* SrLuF$_5$ (C2/c): r2SCAN average nearest-neighbor distance around Lu (CN = 8) 2.233 Å
* YLuSc$_2$Ta$_4$O$_{16}$ (C2): r2SCAN average nearest-neighbor distance around Lu (CN = 8) 2.312 Å, average nearest-neighbor distance around Y (CN = 8) 2.334 Å